MACE-MPA-0 (machine-learned potential) predicts that Ag2CdGeSeTe3 (space group Cm) has a lowest zone-centre optic mode frequency (negative when imaginary) of 31.64 cm^-1.
DFT-PBEsol gives PbGe3 (space group I-42d) a lowest zone-centre optic mode frequency (negative when imaginary) of 38.58 cm^-1.